Simulation summary

At the r²SCAN level, the Sn_Ti substitutional defect at the (113) twin boundary in C54-type TiSi2 (substituting for Ti 2.0 Å from the boundary plane, one solute atom per 0.72 nm², with a the shortest axis and c the longest) (remark: not checked against measurements) shows a segregation energy from substitutional solution in the TiSi2 bulk (negative when the solute is bound) of -0.51 eV.